Simulation summary

PBEsol on r²SCAN geometries gives dissolved Mo in CuAl2 (I4/mcm) (rich limits set by the pure elements or spontaneous vacancies, ignoring other compounds) (remark: the same calculation in r2SCAN missed its lab check) an activation energy for Al-vacancy-mediated diffusion at equilibrium under Cu-rich conditions, referenced to the most stable site of 2.08 eV and a Q (V_Al mechanism, equilibrium, Al-rich, from the most stable site) of 2.47 eV.
PBEsol on r²SCAN geometries gives solute W atoms in tetragonal TiAl₃ (I4/mmm) (Δμ_i ≤ 0 and vacancy E_f ≥ 0 as the only bounds on the rich limits, no limits from other compounds) (remark: the same calculation in r2SCAN missed its lab check; this route is in doubt) an activation energy for Al-vacancy-mediated diffusion at equilibrium under Ti-rich conditions, referenced to the most stable site of 2.82 eV and a Q (V_Al mechanism, equilibrium, Al-rich, from the most stable site) of 5.51 eV.